First-principles data

| Formula | System | Method | Remark | Result |
|---|---|---|---|---|
| a-HfO₂ (6.7 OH/nm²) | reaction O-H* + Hf(MeCp)2Me(OMe) → O-Hf(MeCp)2Me* + MeOH (Hf(MeCp)2Me(OMe) = methoxo(methyl)bis(methylcyclopentadienyl)hafnium) at a full inhibitor layer of aniline (bound by aniline + OH* → C6H6N* + H2O; 4.2 per nm²), less one molecule per cell,, lateral cell area 1.19 nm², under 10 Pa of gas | transition-state theory on optB88-vdW//r2SCAN+rVV10 | not checked against measurements; a surface atom is drawn up, over an unknown barrier; an unconfirmed saddle; one patch of a glass that a learned potential made; with estimated vibrations | Arrhenius activation energy of the reaction from the adsorbed state (250 °C) 1.97 eV; log10 of the rate constant of the reaction from the adsorbed state in s⁻¹ (250 °C) -8.1; log10 of the reverse rate constant in s⁻¹ (250 °C) 6.6; log10 of the reaction probability per collision (250 °C) -17.1 |
| β-Si3N4(0001) with 6.0 OH and 6.0 NH per nm², carrying the product of O-H* + Ru(EtCp)2 → O-Ru(EtCp)* + EtCpH | reaction Ru(EtCp)* + H2 → RuH(EtCp)* + H* (with that H on an atom that held the fragment), lateral cell area 1.50 nm², under 10 Pa of gas | transition-state theory on optB88-vdW//r2SCAN+rVV10 | not checked against measurements; includes a rearrangement of the surface; the slab has a lower form | Arrhenius activation energy of the reaction from the adsorbed state (250 °C) 1.00 eV; log10 of the rate constant of the reaction from the adsorbed state in s⁻¹ (250 °C) 3.1; log10 of the forward rate per site in s⁻¹, ignoring the reverse reaction (250 °C) -3.8 |
| a-Ta₂O₅ (4.7 OH/nm²) | reaction O-[C4H12NSi]* + Ru(EtCp)2 → O-Ru(EtCp)* + [C4H12NSi]EtCp (Ru(EtCp)2 = bis(ethylcyclopentadienyl)ruthenium) at a full inhibitor layer of bis(dimethylamino)dimethylsilane (bound by SiMe2(NMe2)2 + H* → SiC4H12N* + C2H7N; 3.1 per nm²), lateral cell area 1.27 nm², under 10 Pa of gas | transition-state theory on optB88-vdW//r2SCAN+rVV10 | not checked against measurements; from a constrained structure, not a true saddle; one patch of a glass that a learned potential made; the slab has a lower form; with estimated vibrations | Arrhenius activation energy of the reaction from the adsorbed state (250 °C) 5.77 eV; log10 of the rate constant of the reaction from the adsorbed state in s⁻¹ (250 °C) -43.5; log10 of the reaction probability per collision (250 °C) -55.0 |
| a-Al₂O₃ (7.2 OH/nm²) | reaction [C5H7O2]* + Mo(C6H6)2 → [C5H7O2]Mo(C6H6)* + C6H6 at a full inhibitor layer of acetylacetone (enol) (bound by Hacac + OH* → C5H7O2* + H2O; 3.6 per nm²), lateral cell area 1.11 nm², under 10 Pa of gas | transition-state theory on r2SCAN+rVV10 | not checked against measurements; from a constrained structure, not a true saddle; one patch of a glass that a learned potential made; the slab has a lower form; the top may be a constrained point on the way into the layer; the true top may be higher; with estimated vibrations | Arrhenius activation energy of the reaction from the adsorbed state (250 °C) 1.95 eV; log10 of the prefactor of the reaction from the adsorbed state in s⁻¹ (250 °C) 13.5; log10 of the rate constant of the reaction from the adsorbed state in s⁻¹ (250 °C) -5.3 |
| a-SiO₂ (4.1 OH/nm²) | reaction O-H* + Mo(NtBu)2(NMe2)2 → O-Mo(NtBu)2(NMe2)* + HNMe2 (Mo(NtBu)2(NMe2)2 = bis(tert-butylimido)bis(dimethylamido)molybdenum) at a full inhibitor layer of (dimethylamino)trimethylsilane (bound by SiMe3(NMe2) + H* → SiC3H9* + C2H7N; 2.8 per nm²), lateral cell area 1.45 nm², under 10 Pa of gas | transition-state theory on r2SCAN+rVV10 | not checked against measurements; one patch of a glass that a learned potential made; the slab has a lower form; with estimated vibrations | Arrhenius activation energy of the reaction from the adsorbed state (250 °C) 2.12 eV; log10 of the prefactor of the reaction from the adsorbed state in s⁻¹ (250 °C) 7.8; log10 of the rate constant of the reaction from the adsorbed state in s⁻¹ (250 °C) -12.6; log10 of the reverse rate constant in s⁻¹ (250 °C) 11.1; log10 of the reaction probability per collision (250 °C) -27.0 |
| bare (100) face of TiN | reaction [C4H9S]* + RuO4 → [C4H9S]ORuO3* at a full inhibitor layer of butanethiol (bound by BuSH → C4H9S* + ½ H2; 5.6 per nm²), lateral cell area 1.78 nm², under 10 Pa of gas | transition-state theory on optB88-vdW//r2SCAN+rVV10 | not checked against measurements; from a constrained structure, not a true saddle; the reference layer relaxed to a lower form; the top may be a constrained point on the way into the layer; with estimated vibrations | Arrhenius activation energy of the reaction from the adsorbed state (250 °C) 1.24 eV; log10 of the rate constant of the reaction from the adsorbed state in s⁻¹ (250 °C) 0.1; log10 of the reaction probability per collision (250 °C) -10.4 |
| clean Ru(0001) surface | reaction HfCl4 → HfCl3* + Cl* at a full inhibitor layer of methanethiol (bound by MeSH → CH3S* + ½ H2; 6.3 per nm²), less one molecule per cell,, lateral cell area 1.57 nm², under 10 Pa of gas | transition-state theory on r2SCAN+rVV10 | not checked against measurements; an unconfirmed saddle; the inhibitors move aside, over an unknown barrier; with estimated vibrations | Arrhenius activation energy of the reaction from the adsorbed state (250 °C) 0.33 eV; log10 of the prefactor of the reaction from the adsorbed state in s⁻¹ (250 °C) 13.1; log10 of the rate constant of the reaction from the adsorbed state in s⁻¹ (250 °C) 9.9; log10 of the reverse rate constant in s⁻¹ (250 °C) 11.0; log10 of the forward rate per site in s⁻¹, ignoring the reverse reaction (250 °C) 4.1 |
| hydroxylated monoclinic ZrO₂(1̄11) facet bearing 4.5 bridging OH groups per square nanometer | reaction [C4H8O]H* + MoO2Cl2 → [C4H8O]MoO2Cl* + HCl at a full inhibitor layer of butanal (bound by butanal + H* → C4H9O*; 3.0 per nm²), lateral cell area 1.33 nm², under 10 Pa of gas | transition-state theory on ωB97M-V//r2SCAN+rVV10 | not checked against measurements; with estimated vibrations | Arrhenius activation energy of the reaction from the adsorbed state (400 °C) 0.35 eV; log10 of the rate constant of the reaction from the adsorbed state in s⁻¹ (400 °C) 10.6; log10 of the reverse rate constant in s⁻¹ (400 °C) 8.2; log10 of the reaction probability per collision (400 °C) 0.0 |
| clean W(110) surface | reaction Hf(OtBu)4 → C16H35HfO4* + H* (by C-H scission; Hf(OtBu)4 = tetrakis(tert-butoxo)hafnium) at a full inhibitor layer of bis(dimethylamino)dimethylsilane (bound by SiMe2(NMe2)2 → SiC4H12N* + C2H6N*; 1.3 per nm²), lateral cell area 1.48 nm², under 10 Pa of gas | transition-state theory on r2SCAN+rVV10 | not checked against measurements; the inhibitors move aside, over an unknown barrier; with estimated vibrations | Arrhenius activation energy of the reaction from the adsorbed state (250 °C) 1.27 eV; log10 of the prefactor of the reaction from the adsorbed state in s⁻¹ (250 °C) 9.7; log10 of the rate constant of the reaction from the adsorbed state in s⁻¹ (250 °C) -2.5; log10 of the reverse rate constant in s⁻¹ (250 °C) 4.9; log10 of the reaction probability per collision (250 °C) -15.6 |
| clean Co(0001) surface | reaction Ru(tmm)(CO)3 → C7H5O3Ru* + H* (by C-H scission; Ru(tmm)(CO)3 = tricarbonyl(trimethylenemethane)ruthenium), lateral cell area 0.84 nm², under 10 Pa of gas | transition-state theory on rev-vdW-DF2//r2SCAN+rVV10 | this method missed its lab check on sticking probabilities; the adsorbed molecule has a nearly broken bond; with estimated vibrations | Arrhenius activation energy of the reaction from the adsorbed state (250 °C) 0.37 eV; log10 of the rate constant of the reaction from the adsorbed state in s⁻¹ (250 °C) 9.7 |
| clean Mo(110) surface | reaction Ru(EtCp)2 → C14H17Ru* + H* (by C-H scission; Ru(EtCp)2 = bis(ethylcyclopentadienyl)ruthenium) at a full inhibitor layer of butanethiol (bound by BuSH → C4H9S* + ½ H2; 5.9 per nm²), less one molecule per cell,, lateral cell area 1.54 nm², under 10 Pa of gas | transition-state theory on optB88-vdW//r2SCAN+rVV10 | not checked against measurements; an unconfirmed saddle; the inhibitors move aside, over an unknown barrier; with estimated vibrations | Arrhenius activation energy of the reaction from the adsorbed state (250 °C) 1.46 eV; log10 of the rate constant of the reaction from the adsorbed state in s⁻¹ (250 °C) -1.2; log10 of the reverse rate constant in s⁻¹ (250 °C) 6.5; log10 of the reaction probability per collision (250 °C) -12.1 |
| clean Cu(111) surface | reaction Hf(OtBu)4 → C16H35HfO4* + H* (by C-H scission; Hf(OtBu)4 = tetrakis(tert-butoxo)hafnium) at a full inhibitor layer of 3-hexyne (bound by hexyne → C6H9* + ½ H2; 2.7 per nm²), lateral cell area 1.48 nm², under 10 Pa of gas | transition-state theory on rev-vdW-DF2//r2SCAN+rVV10 | not checked against measurements; the inhibitors move aside, over an unknown barrier; with estimated vibrations | Arrhenius activation energy of the reaction from the adsorbed state (250 °C) 2.42 eV; log10 of the rate constant of the reaction from the adsorbed state in s⁻¹ (250 °C) -11.7; log10 of the reverse rate constant in s⁻¹ (250 °C) 4.6; log10 of the reaction probability per collision (250 °C) -25.0 |
| amorphous MoO₃ with an OH density of 4.1 nm⁻², as a model of native Mo oxide | reaction O-H* + MoO2Cl2 → O-MoO2Cl* + HCl at a full inhibitor layer of butylphosphonic acid (bound by BuPO3H2 + OH* → PC4H10O3* + H2O; 3.4 per nm²), less one molecule per cell,, lateral cell area 1.46 nm², under 10 Pa of gas | transition-state theory on optB88-vdW//r2SCAN+rVV10 | not checked against measurements; from a constrained structure, not a true saddle; one patch of a glass that a learned potential made; the products lie above the transition state; the reference layer relaxed to a lower form; with estimated vibrations | Arrhenius activation energy of the reaction from the adsorbed state (400 °C) 0.60 eV; log10 of the rate constant of the reaction from the adsorbed state in s⁻¹ (400 °C) 8.7; log10 of the reaction probability per collision (400 °C) -3.6 |
| Cu₂O(100) with 5.6 bridging OH per 100 Å² (model for the native oxide on copper) | reaction O-H* + MoOF4 → O-MoOF3* + HF, lateral cell area 1.43 nm², under 10 Pa of gas | transition-state theory on optB88-vdW//r2SCAN+rVV10 | r2SCAN+rVV10 missed its lab check on sticking probabilities; a lower path may exist; an electron probably moves on adsorption | Arrhenius activation energy of the reaction from the adsorbed state (250 °C) 0.72 eV; log10 of the rate constant of the reaction from the adsorbed state in s⁻¹ (250 °C) 6.1 |
| clean Pt(111) surface | reaction [C2H4O]H* + HfCl4 → [C2H4O]HfCl3* + HCl at a full inhibitor layer of ethanol (bound by EtOH → C2H5O* + ½ H2; 4.2 per nm²), lateral cell area 1.67 nm², under 10 Pa of gas | transition-state theory on r2SCAN+rVV10 | not checked against measurements; from a constrained structure, not a true saddle; the reference layer relaxed to a lower form; with estimated vibrations | Arrhenius activation energy of the reaction from the adsorbed state (250 °C) 1.19 eV; log10 of the prefactor of the reaction from the adsorbed state in s⁻¹ (250 °C) 13.1; log10 of the rate constant of the reaction from the adsorbed state in s⁻¹ (250 °C) 1.7; log10 of the reaction probability per collision (250 °C) -0.4 |